First-principles data

With ωB97X-D3(BJ), we obtain for gaseous PdBr2⁻ (doublet, anion of: palladium dibromide) a Pd-Br distance (center to ligand) of 2.460 Å and a Br-Pd-Br angle of 179 degrees.